r²SCAN+rVV10 run on F-43m GaAs (110) on top of P-4m2 AlGaAs2 (100) [zincblende (110)] finished: work of separation = 1.86 J/m², minimum interfacial distance = 2.45 Å, interfacial dipole energy = 0.0539 eV
r²SCAN+rVV10 with HSE06 band edges run on Fm-3m VN (100) on a P-3m1 SrMg2Sb2 (0001) substrate (remark: this method failed a lab check: a barrier's change between two metals on one substrate) finished: φBn = 0.897 eV, φBp = 0.398 eV
r²SCAN+rVV10 with HSE06 band edges run on F-43m CdSe (100)/P4/nmm SnO (001) junction finished: valence band discontinuity ΔEv (positive if higher in the film) = -0.585 eV, conduction band discontinuity ΔEc (positive if higher in the film) = 0.564 eV
r²SCAN+rVV10 run on Cmcm ZrSi (001) on top of Fddd Sc2S3 (001) finished: minimum interfacial distance = 2.52 Å, interfacial dipole energy = -0.647 eV
r²SCAN+rVV10 run on P42/ncm AuI (001) on top of I-42d CdGeAs2 (110) finished: work of separation = 0.235 J/m², minimum interfacial distance = 3.59 Å, interfacial dipole energy = -0.235 eV
r²SCAN+rVV10 run on P-6m2 WC (10-10) on top of R-3m SrCN2 (01-12) finished: minimum interfacial distance = 1.50 Å, interfacial dipole energy = 2.65 eV
r²SCAN+rVV10 with HSE06 band edges run on HfSSe/GaS van der Waals heterostructure finished: conduction band discontinuity ΔEc (positive if higher in the top layer) = -1.25 eV
r2SCAN run on Sc8ZrN6 [C2/m, #12] finished: magnetic moment = 0.00 Bohr magnetons per atom
r²SCAN+rVV10 with HSE06 band edges run on F-43m ZnTe(111)B on R-3m Bi2Se3(0001) finished: valence band discontinuity ΔEv (positive if higher in the film) = -0.136 eV, conduction band discontinuity ΔEc (positive if higher in the film) = 1.68 eV
r²SCAN+rVV10 run on Pm-3m SrTiO3(100) on Cmc21 Rb2Se3(010) finished: work of separation = 0.762 J/m², minimum interfacial distance = 2.73 Å, interfacial dipole energy = 1.76 eV
r²SCAN+rVV10 run on Cmcm Hf3AlN (021) on top of R-3c InBO3 (10-11) finished: minimum interfacial distance = 2.00 Å, interfacial dipole energy = 0.247 eV
r²SCAN+rVV10 run on P6/mmm ScB2 (0001) on top of P63/mmc ZrNi3 (0001), lattice match 2 finished: work of separation = 5.63 J/m², minimum interfacial distance = 2.12 Å, work function of the film minus that of the substrate = 1.20 eV
r²SCAN+rVV10 with HSE06 band edges run on Pm-3m BaZrO3 (110)/I-43d Sc4C3 (110) junction finished: valence band discontinuity ΔEv (positive if higher in the film) = -4.31 eV, conduction band discontinuity ΔEc (positive if higher in the film) = -0.598 eV
r²SCAN+rVV10 run on Fm-3m HfN(100) on P63/mmc Nb2GaC(0001) finished: work of separation = 2.92 J/m², minimum interfacial distance = 2.70 Å, work function of the film minus that of the substrate = -2.57 eV
r²SCAN+rVV10 run on P-3m1 Ta2C(10-10) on P-1 Ca2V2O7(001) (remark: this method failed a lab check: work of separation) finished: work of separation = 2.42 J/m²
r2SCAN run on YMgSn2 [I-42m, #121] finished: magnetic moment = 0.00 Bohr magnetons per atom
HSE06 with spin–orbit coupling run on junction between InP and InxGa1−xP (x = 0.75), (001) orientation, at the in-plane lattice constant of InP finished: conduction band discontinuity ΔEc (positive if higher in the second layer) = 0.0430 eV, valence band discontinuity ΔEv (positive if higher in the first layer) = -0.0897 eV, calculated bandgap of the first layer = 1.38 eV, calculated bandgap of the second layer = 1.34 eV
r²SCAN+rVV10 run on I4/mcm Co2B (110) on top of Fm-3m KI (100) finished: minimum interfacial distance = 2.69 Å, interfacial dipole energy = 2.28 eV
a dielectric-dependent hybrid with spin–orbit coupling run on junction between Ba0.5Sr0.5Sn0.25Ge0.75O3 and Ba0.5Pb0.5Sn0.25Ti0.75O3, (001) orientation, at the in-plane lattice constant of Ba0.5Sr0.5Sn0.25Ge0.75O3 finished: valence band discontinuity ΔEv (positive if higher in the first layer) = -0.540 eV, calculated bandgap of the first layer = 2.25 eV, calculated bandgap of the second layer = 2.94 eV
r²SCAN+rVV10 with HSE06 band edges run on R-3c Ga2O3 (10-11)/F-43m BP (110) junction finished: valence band discontinuity ΔEv (positive if higher in the film) = -3.72 eV, conduction band discontinuity ΔEc (positive if higher in the film) = -1.03 eV
r²SCAN+rVV10 run on Fm-3m HoTe (100) on top of I4/mcm TlInTe2 (211) finished: minimum interfacial distance = 2.94 Å, interfacial dipole energy = -1.11 eV
r²SCAN+rVV10 run on P63/mmc Hf(0001) on Cmcm Y3Ge4(001) finished: work of separation = 2.95 J/m², minimum interfacial distance = 2.71 Å, work function of the film minus that of the substrate = 0.252 eV
r²SCAN with hybrid band edges run on amorphous Al0.9Sn0.1O1.55/GaN (remark: a learned potential made the glass) finished: valence band discontinuity ΔEv (positive if higher in the semiconductor) = 1.62 eV
r²SCAN+rVV10 run on Ga3AlP4 [I-42m, #121] finished: magnetic moment = 0.00 Bohr magnetons per atom